DFT results

With r2SCAN meta-GGA, we obtain for an O atom (bonded to 3 In; 3.31 Å from the defect) at an O vacancy holding one H (charge -1; as H on metal; the missing O was bonded to 2 In and 2 Ga; nearest metals Ga at 1.8 Å, In at 2.4 Å, Ga at 2.5 Å, In at 3.1 Å and In at 3.3 Å) in a-In–Ga–Zn–O with cation ratio In:Ga:Zn = 2:3:1 (remark: such values missed their lab check; a learned potential made the glass; it may ionize in a larger cell; metals trap two of the electrons, and in HSE06 such forms are almost never as stable as charge +1) an oxygen-17 quadrupolar coupling C_Q of 5.90 MHz and an EFG asymmetry parameter η of 0.37. With HISS, we obtain for N in an interstitial position (N(i)) in monoclinic ZrO2 (space group P21/c) (total spin moment of 1 μB in the +2 charge state and 0 μB in the +1 charge state) (remark: this method missed its lab check) a (1+/2+) thermodynamic transition level above the valence band edge of 2.75 eV and a (1+/2+) thermodynamic transition level below the conduction band edge of 3.38 eV. With r²SCAN+rVV10//rev-vdW-DF2, we obtain for the reaction AlH2(N(CH3)2)* → AlH(N(CH3)2)* + H* on Al/Cu-terminated θ-CuAl2(101) (remark: the same calculation in rev-vdW-DF2 missed its lab check) an activation energy from the adsorbed reactant of 0.28 eV and a saddle-point energy with respect to the gaseous reactant of -2.10 eV. With DFT (PBEsol), we obtain for the band of the antisymmetric deformation of CH3 bonded to Al (2 modes per cell) at the reacting site after the step O-H* + AlMe3 → O-AlMe2* + CH4 on hydroxylated m-HfO2(-111) (2.3 terminal OH and 2.3 μ-OH per nm²) (A_cell = 1.3 nm²) (remark: not checked against measurements; the product may have lower forms) an IR intensity per cell from the dynamic dipole normal to the surface of 0.5 km/mol. With LDA on r²SCAN+rVV10 geometries, we obtain for a wurtzite Al0.67Sc0.33N(0001) thin-film capacitor with its top and bottom Pt(111) electrodes shorted together (8 cation planes thick, ordered alloy with zigzag chains of the rarer cation, fcc Pt strained to fit the film, abrupt single-domain model, with Sc in place of all the outermost cations at its top interface) (remark: not checked against measurements; a band edge may be pinned at the Fermi level; such voltages were far off in lab checks, mostly with the wrong sign) a (φn^top − φn^bottom)/e at zero displacement field of 0.57 V. With rev-vdW-DF2, we obtain for the reaction cyclo[C(CH2)CHCHCHCH]* + O* → cyclo[C(CH)CHCHCHCH]* + OH* on Rh(100) a breaking C-H bond distance at the TS of 1.59 Å, a H-O bond length in the transition state (forming bond) of 1.10 Å, a transition-state imaginary-mode wavenumber with immobile slab atoms, sign dropped of 458 cm⁻¹, a q_Bader(ads) at the TS of -0.93 e and a zero-point energy contribution to the forward activation barrier of -0.17 eV. With DD-PBE0 on HSE06 geometries, we obtain for substitutional Ag on the Ti site (Ag(Ti)) in rutile (TiO2) (charge -2, spin 1/2, about C2h symmetry, nucleus: O with 2 Ti at 1.81 to 1.85 Å and 1 Ag at 2.30 Å, 2.3 Å from the atom with the most spin, mean of 2 alike) an a_iso(¹⁷O) of -2.82 MHz, an anisotropic ¹⁷O hyperfine coupling constant b (A∥ = a + 2b) of -4.18 MHz and a spin density integrated over the atom's Voronoi cell of 0.021 electrons. With ωB97M-V/SMD//B3LYP-D4, we obtain for the aqueous cleavage of the Zr-O bond of Zr(OSiH3)2(OH)-OSiH3 (a cluster model of a silicate of Zr) by HCl (3 further explicit waters, etchant at 1 mol/L, its parts already together, a path on which the metal first binds the new group) (remark: this method missed its lab check; includes the metal's uptake of water; the metal may hold too few waters; forms with a further bridge, which can be much lower, were left out) a Gibbs free energy change from the separated reactants to the product complex at 25 °C of -43.8 kJ mol⁻¹. Calculations on a 4-layer GaSe stack with AbbA BaaB AccA CaaC stacking (bottom-up stacking notation, uppercase anions) with r²SCAN+rVV10 yield a separation of the closest atomic planes of layers 1 and 2 (numbered bottom to top) of 3.328 Å, a separation of the closest atomic planes of layers 2 and 3 (numbered bottom to top) of 3.295 Å and a separation of the closest atomic planes of layers 3 and 4 (numbered bottom to top) of 3.327 Å. Calculations on the reaction Zr(CH3)2(Cp)* → Zr(CH3)(Cp)* + CH3* on Si-terminated ZrSi2(021) (axes c < a < b) with harmonic transition-state theory on rev-vdW-DF2 (remark: this method missed its lab check on barriers) yield a decadic logarithm of the forward rate coefficient in s⁻¹ at 200 °C of 9.9, a decadic logarithm of the forward rate coefficient in s⁻¹ at 300 °C of 10.2, a decadic logarithm of the forward rate coefficient in s⁻¹ at 400 °C of 10.4 and a 300 °C reverse rate constant per site at unit coverages, log10(k/s⁻¹) of 1.0. With harmonic transition-state theory on RPBE//rev-vdW-DF2, we obtain for the reaction Ru(acac)2(CO)2* → Ru(acac)2(CO)* + CO* on Ru(0001) precovered with 3.8 NH per nm² (1.59 nm² cell, acac: acetylacetonate) (remark: may be too fast, as any rise to the separated fragments isn't counted; the reactant is unbound in this method, so this means little) a decadic logarithm of the forward rate coefficient in s⁻¹ at 200 °C of 11.6, a decadic logarithm of the forward rate coefficient in s⁻¹ at 300 °C of 11.9 and a decadic logarithm of the forward rate coefficient in s⁻¹ at 400 °C of 12.1. With r²SCAN+rVV10, we obtain for the reaction CCTBA → CO* + C11H10Co2O5* (dissociative adsorption) on adsorbate-free Pt(111) (lateral cell area of 1.07 nm²) (remark: its electronic state is in doubt) a d(Co–C) at the TS (bond cleaved) of 2.53 Å and a lower bound on the TS imaginary frequency of 175 cm⁻¹. Calculations on a neutral As atom on Si's site in H-covered 4H-SiC(11-20) (1.07 nm² cell) with r²SCAN+rVV10 yield a change in the cell's outward dipole (with As in the top atomic layer, from the slab with As in the fifth atomic layer) of 0.01 e Å, a change in the cell's outward dipole (with As in the second atomic layer, from the slab with As in the fifth atomic layer) of 0.18 e Å, a change in the cell's outward dipole (with As in the third atomic layer, from the slab with As in the fifth atomic layer) of 0.10 e Å, a change in the cell's outward dipole (with As in the fourth atomic layer, from the slab with As in the fifth atomic layer) of 0.04 e Å and a change in the cell's outward dipole (with As in the top atomic layer, without that site's H, from the slab with As in the fifth atomic layer) of 0.01 e Å. With RPBE on r²SCAN geometries, we obtain for Au on Ni's site in amorphous Ni50Ta50 (mean over sites) (remark: the same calculation in r2SCAN missed its lab check; a learned potential made the glass; only 2 sites gave a value; sites were chosen for an easy hop of the host's atom) a relative activation energy for vacancy hopping vs Ni (barrier difference less binding) of -0.22 eV. With HSE06 hybrid DFT, we obtain for a complex of substitutional Cl on the O site and substitutional Si on the Al site (Cl(O)–Si(Al)) in alpha-Al2O3 (space group R-3c) (charge +1, spin 1/2, about C1 symmetry, nucleus: Si with 3 O at 1.68 to 1.73 Å and 1 Cl at 2.38 Å, part of the defect and with the most spin) (remark: this charge is never the stable one) a spin density integrated over the atom's Voronoi cell of 0.517 electrons, a PAW-sphere s spin population of the atom of 0.232 electrons, a PAW-sphere p spin population of the atom of 0.148 electrons and an integrated d spin density inside the atomic PAW sphere of 0.010 electrons. Calculations on a B atom (bonded to 3 I, and to O of the surface) of intact adsorbed BI3 on α-cristobalite SiO2(101) with 4.9 Q³ silanols/nm² (adsorbate coverage of 0.61 per nm²) with r²SCAN ΔSCF on r²SCAN+rVV10 geometries (remark: its lab check passed, but had no case like this) yield a B 1s core-level binding energy (CLBE, from the surface's pre-adsorption vacuum level, aligned to one measured peak) of 198.08 eV. Calculations on a Zn atom (bonded to 4 O; 3.74 Å from the defect) at interstitial H (charge -1; as H on metal; nearest metals Zn at 1.7 Å, Ga at 1.7 Å, Zn at 2.7 Å, Zn at 3.0 Å and Zn at 3.1 Å) in amorphous oxide of Ga and Zn in the atomic ratio 1:2 with HSE06 on r²SCAN geometries (remark: such values missed their lab check; a learned potential made the glass; usually not the lowest form at this charge) yield a ⁶⁷Zn quadrupole coupling constant (C_Q) of 32.4 MHz. Calculations on interfacial Cl in the Ru(0001)/β-Si3N4(0001) coincidence-lattice supercell (solute on an Ru site 1.0 Å from the interface, one per 1.58 nm², 25:3 cell match, 30° rotation, Si3N4 strain 2.6% and 2.6%) with r2SCAN meta-GGA (remark: not checked against measurements; an idealized interface, with no sites tried inside the Si3N4) yield a segregation energy relative to a substitutional site in bulk Ru (negative = favorable segregation) of -2.75 eV. Calculations on substitutional Zn on the Co site (Zn(Co)) in CoSi2 (space group Fm-3m) (element-rich limits at μi = μi(pure element) or where a vacancy formation energy reaches zero, other compounds neglected) with r2SCAN meta-GGA (remark: not checked against measurements) yield a solution energy of Zn under Co-rich conditions, relative to bulk Zn of 2.00 eV and a solution energy of Zn under Si-rich conditions, relative to bulk Zn of 0.77 eV. Calculations on Be diffusion by exchange with a vacancy in TiTaN2 (space group I41/amd) (ordered alloy, substitutional on the N site, paired with a N vacancy) with r2SCAN meta-GGA yield a Bader atomic charge of beryllium in the transition-state configuration of 0.20 e, a local magnetic moment on Be in the transition state of 0 μ_B, a relaxation volume ΔV_rel at the transition state of 7.5 Å³, a nearest beryllium-titanium distance at the transition state of 2.15 Å and a nearest beryllium-tantalum distance at the transition state of 2.17 Å. With LAK on r²SCAN geometries, we obtain for an O atom (bonded to 2 Ga and 2 Zn at 1.84 to 2.14 Å) in a-InGaZnO4 model prepared by cooling at 3 K/ps (pristine, quenched model 6) (remark: such values missed their lab check; a learned potential made the glass; the sign means little, as η is near 1) an oxygen-17 quadrupolar coupling C_Q of -1.85 MHz. Calculations on gaseous ScEt3 (name: triethylscandium) with ωB97X-D3(BJ) yield a ZPE of 5.148 eV. With r2SCAN meta-GGA, we obtain for the 54 In atoms in amorphous oxide of In and Ga in the atomic ratio 3:1 (pristine, quenched model 8) (remark: not checked against measurements; a learned potential made the glass) an In 1s XPS binding energy shift from the all-In average (initial-state approximation, mean of the 18 sites coordinated to 5 O) of 0.08 eV and an In 1s XPS binding energy shift from the all-In average (initial-state approximation, mean of the 33 sites coordinated to 6 O) of -0.06 eV. With HSE06 (relaxed in HSE06), we obtain for F on O's site in amorphous In-Ga-Zn oxide (In:Ga:Zn = 5:1:6) (at an O site originally bonded to Zn at 1.97 Å, In at 2.05 Å, In at 2.12 Å, Zn at 2.33 Å) (remark: a learned potential made the glass; not checked against measurements; one site in one model; includes a lasting rearrangement of the glass) a Fermi level, counted upwards from the conduction band minimum, at which the ion takes two electrons and parts into a neutral O vacancy and a distant ion (charge +1) of 0.37 eV.